When Al2TiN4H2 (#166) is calculated with DFT-r2SCAN, the energy of formation is -1.20 eV/atom.
When MgCdSiS4 (I-4) is calculated with r2SCAN+rVV10, the energy above competing phases is 39 meV/atom.
We ran DFT-r2SCAN on Ba16Ru3O20 (#71) (remark: the magnetic order is undecided) and found that its largest atomic moment is 1.27 μB, its magnetisation is 0.00 T, its size of the spin polarisation at Fermi level is 0.00 % and its lead of parallel spins over the best other order is -1 meV per magnetic atom.
When Mg26BeO27 (#225) is calculated with r2SCAN+rVV10, the bulk modulus is 172 GPa.
When rhombohedral calcium monouranate is calculated with DFT-r2SCAN, the net moment is 0.00 μB/atom.
We ran HSE06 with spin-orbit coupling on Pd3Bi2S2 (#199) and found that its calculated band gap is 0.00 eV.
We ran DFT-r2SCAN on Ta4HgC2PS2 (P-6m2) and found that its energy of formation is -0.82 eV/atom.
When Zn2Ge3O8 (#31) is calculated with DFT-r2SCAN, the shear modulus is 92 GPa and the Young's modulus is 240 GPa.
When B15PN16 (#160) is calculated with HSE06+D3, the net moment is 0.00 μB/atom.
When Y2Cu2O3HSeS (#166) is calculated with r2SCAN+D4, the density is 5.37 g/cm³ and the states at Fermi level is 0.132 per eV per atom.
When KAg3Zn2Cl8 (#11) is calculated with DFT-HSE06, the calculated least direct gap is 3.89 eV.
We ran DFT-r2SCAN on LuZrN2 (#129) and found that its volume is 12.6 Å³/atom.
We ran G0W0 with the Bethe-Salpeter equation (from r2SCAN) on spinel sodium wolframate and found that its calculated optical gap by G0W0 and the Bethe-Salpeter equation is 5.87 eV, its energy of the lowest direct exciton by G0W0 and the Bethe-Salpeter equation is 5.87 eV and its calculated binding energy of the exciton that the optical gap counts is 1.99 eV.
We ran a search for hops corrected in HSE06 (with a learned potential, which alone relaxed some or all structures) on wurtzite cadmium(II) telluride (ion: Cd, by: vacancy, directions: 1) and found that its migration barrier for Cd by vacancies along the easiest path, by HSE06 is 1.02 eV.
We ran DFT-PBEsol on Li6WO6 (#148) and found that its calculated band gap is 3.47 eV.
We ran DFT (LDA) on Pd3Pt3BeSb2 (#189) and found that its energy of formation is -0.45 eV/atom.